{"formula": "AlH2(CH3CH(CH3)O) adsorbed on Al-terminated Al3Ti(110)", "xc": "optB88-vdW//rev-vdW-DF2", "remark": "the same calculation in rev-vdW-DF2 missed its lab check on binding energies", "adsorption Gibbs free energy ΔG_ads(T, p) at T = 200 °C and p = 10 Pa, harmonic approximation [eV]": -0.96, "adsorption Gibbs free energy ΔG_ads(T, p) at T = 300 °C and p = 10 Pa, harmonic approximation [eV]": -0.68, "adsorption Gibbs free energy ΔG_ads(T, p) at T = 400 °C and p = 10 Pa, harmonic approximation [eV]": -0.39}
{"formula": "isolated system of one neutral potassium atom and one neutral lanthanum atom", "case": "ΔE = E_pair − ΣE_atom, lowest electronic state identified", "xc": "scalar-relativistic PBE0", "remark": "not checked against measurements", "interaction energy at a separation of 2 Å [eV]": 5.803, "interaction energy at a separation of 2.2 Å [eV]": 2.786, "interaction energy at a separation of 2.4 Å [eV]": 1.270, "interaction energy at a separation of 2.6 Å [eV]": 0.496, "interaction energy at a separation of 2.8 Å [eV]": 0.058, "interaction energy at a separation of 3 Å [eV]": -0.216}